{"formula": "tetragonal HfZr2Cu", "sg": "P4/mmm, no. 123", "xc": "sX-LDA", "density of states N(E) averaged over approximately E_F ± 0.2 eV [states/eV per atom]": 0.737, "average v_F [10⁵ m/s]": 3.224}
{"formula": "Nb3Mo3CuAl", "sg": "R3", "xc": "r2SCAN+SOC", "density of states N(E) averaged over approximately E_F ± 0.2 eV [states/eV per atom]": 1.021}
{"formula": "trigonal V5Mo", "sg": "P-3m1, no. 164", "case": "(0001) biaxial strain, ε = -1.2%", "xc": "r2SCAN+D3(BJ)-ATM", "density of states N(E) averaged over approximately E_F ± 0.2 eV [states/eV per atom]": 1.379, "strain energy per atom [meV/atom]": 2.055, "average in-plane normal stress (+ tensile, − compressive) [GPa]": -1.847}
{"formula": "tetragonal Ba2MnZn2As2O2", "sg": "I4/mmm, no. 139", "case": "(001) biaxial strain, ε = +0.5%", "xc": "AM05", "density of states N(E) averaged over approximately E_F ± 0.2 eV [states/eV per atom]": 0.249, "degree of spin polarisation around E_F [%]": -64.37, "largest single-site spin moment (m_max) [Bohr magnetons]": 4.207}
{"formula": "tetragonal ZrInAl2", "sg": "I-4m2, no. 119", "xc": "SCAN", "density of states N(E) averaged over approximately E_F ± 0.2 eV [states/eV per atom]": 0.305, "average v_F [10⁵ m/s]": 6.776}
{"formula": "trigonal ZnHg2Cu3", "sg": "P-3m1, no. 164", "xc": "HSE06", "density of states N(E) averaged over approximately E_F ± 0.2 eV [states/eV per atom]": 0.194}
{"formula": "Hf3BN2", "sg": "Immm", "case": "-2.25% biaxial strain in the (001) plane, other dimensions held", "xc": "WC", "density of states N(E) averaged over approximately E_F ± 0.2 eV [states/eV per atom]": 0.242}
{"formula": "tetragonal TiCoSi", "sg": "P4/nmm, no. 129", "case": "at 10 gigapascals", "xc": "BEEF-vdW", "density of states N(E) averaged over approximately E_F ± 0.2 eV [states/eV per atom]": 0.820}
{"formula": "orthorhombic NiAuIn", "sg": "Imma, no. 74", "case": "under uniaxial strain of +2% in the [010] direction", "xc": "PBEsol", "density of states N(E) averaged over approximately E_F ± 0.2 eV [states/eV per atom]": 0.451, "strain energy per atom [meV/atom]": 1.553, "uniaxial stress (tension positive) [GPa]": 1.487}
{"formula": "tetragonal PdRh2Ga3", "sg": "P4/mmm, no. 123", "xc": "r²SCAN", "density of states N(E) averaged over approximately E_F ± 0.2 eV [states/eV per atom]": 0.351, "orientationally averaged unscreened plasma frequency [eV]": 5.157, "intraband plasma frequency ω_p (E ∥ ab) [eV]": 4.620, "intraband plasma frequency ω_p (E ∥ c) [eV]": 6.091, "direction-averaged ρλ [10⁻¹⁶ Ω m²]": 14.46, "ρ_0λ within the basal plane [10⁻¹⁶ Ω m²]": 16.97}
{"formula": "Ta3Ir5", "sg": "Amm2", "case": "at 6 GPa", "xc": "OFR2", "density of states N(E) averaged over approximately E_F ± 0.2 eV [states/eV per atom]": 0.546}
{"formula": "cubic TiRu3", "sg": "Pm-3m, no. 221", "case": "same cell size and shape as TiCo3", "xc": "rSCAN", "density of states N(E) averaged over approximately E_F ± 0.2 eV [states/eV per atom]": 0.781, "average v_F [10⁵ m/s]": 6.112}
{"formula": "rhombohedral Al2Ni3In", "sg": "R-3m, no. 166", "xc": "LDA", "density of states N(E) averaged over approximately E_F ± 0.2 eV [states/eV per atom]": 0.484}
{"formula": "trigonal ZrHfNbN3", "sg": "P3m1, no. 156", "xc": "HSE06", "density of states N(E) averaged over approximately E_F ± 0.2 eV [states/eV per atom]": 0.273}
{"formula": "cubic MgRuTe", "sg": "F-43m, no. 216", "xc": "LDA", "density of states N(E) averaged over approximately E_F ± 0.2 eV [states/eV per atom]": 0.962, "average v_F [10⁵ m/s]": 4.351}
{"formula": "orthorhombic La2PtPb3", "sg": "Imm2, no. 44", "xc": "PBEsol", "density of states N(E) averaged over approximately E_F ± 0.2 eV [states/eV per atom]": 0.595}